When La at the Ba position in Ba2PbB6O12 [R-3] (1 in 4) is calculated with DFT (PBEsol), the substitution energy is 0.82 eV.
We ran optB86b-vdW on Ni at the Mn position in MnFeSi2 [Fm-3m] (1 in 8) (remark: doubtful: it includes the strain energy of another functional's geometry) and found that its substitution energy is -0.28 eV.
When Zn at the Li position in LiSb3O8 [P2_1/c] (1 in 4) is calculated with DFT-LDA (remark: doubtful: it includes the strain energy of another functional's geometry), the substitution energy is 0.91 eV.
We ran DFT (PBEsol) on Sn substituting for In in Pd4In3 [R-3] (1 in 12) and found that its substitution energy is -0.05 eV.
We ran r2SCAN+rVV10 on Se at the P position (site 2 of 2) in La4P3F [Cmmm] (1 in 12) (remark: doubtful: the cells may differ in a second way, such as a distortion that only some of them made, so their differences needn't come from the stated change) and found that its substitution energy is -0.89 eV.
When Se at the O position in SrCu2O4 [I4_1/a] (1 in 16) is calculated with DFT-LDA (remark: doubtful: it includes the strain energy of another functional's geometry), the substitution energy is 3.17 eV.
We ran mBEEF on Co at the Mg position in MgC2 [P4_2/mnm] (1 in 16) (remark: doubtful: it includes the strain energy of another functional's geometry) and found that its substitution energy is 2.12 eV.
When Te at the P position (4-fold site) in RbZn4P3 [R-3m] (1 in 12) is calculated with DFT (r2SCAN), the substitution energy is 0.34 eV.
We ran hybrid DFT (HSE06) on W at the Ge position in thortveitite-type Sc2Ge2O7 (1 in 6) (remark: doubtful: two programs disagree under PBEsol) and found that its substitution energy is 1.35 eV.
We ran PET-OMAD-S (machine-learned potential) on substitutional vanadium in Pd (1 in 27) and found that its substitution energy is -1.78 eV.
When Te at the S position (next to 2 Ag and 2 As) in Ag2AsS3 [Cm] (1 in 15) is calculated with PET-OMat-S (machine-learned potential), the substitution energy is 0.28 eV.
When Zn at the Mg position in normal spinel MgAl2O4 (1 in 8) is calculated with DFT (PBEsol), the substitution energy is 2.41 eV.
When Cu at the Ni position in V7Ni [Im-3m] (1 in 4) is calculated with DFT (r2SCAN), the substitution energy is 0.81 eV.
When Pb at the In position in Sc3In2AlN6 [P2/m] (1 in 4) is calculated with hybrid DFT (HSE06) (remark: doubtful: it includes the strain energy of another functional's geometry), the substitution energy is 2.85 eV.
When Se at the As position (site 1 of 4) in GaAl4NAs4 [Cm] (1 in 20) is calculated with DFT (PBEsol), the substitution energy is -0.25 eV.
When Sb at the Te position (next to 4 Tl and 2 Zr) in Tl4ZrTe4 [C2/m] (1 in 12) is calculated with DFT-LDA (remark: doubtful: it includes the strain energy of another functional's geometry), the substitution energy is 1.10 eV.